Within HSE06, Pt on Si's site near the interface of pseudomorphic Si0.75Ge0.25 on Si(001) (d = 1.9 Å into Si from interface 1, 4 bonded Si neighbours) (remark: one site in one model; shallow levels aren't counted) is found to have an energetically favoured charge state with E_F at the top of the Si0.75Ge0.25 valence band of 1 e and a stable charge state for the Fermi level at the Si0.75Ge0.25 conduction band minimum of -1 e.